DFT results

1. tetragonal Ta2Pd (space group P4/nmm, tetragonal), +0.75% shear strain between [001] and [100]: hybrid DFT (HSE06) calculated band gap Eg 0.00 eV